Simulation summary

Cu substituting for Si at the (114)[1-10] symmetric tilt grain boundary in C11b MoSi2, one solute atom per 0.81 nm²; r²SCAN (remark: not checked against measurements); minimum segregation energy over all sites, relative to a substitutional site in bulk MoSi₂ (negative if bound) -1.32 eV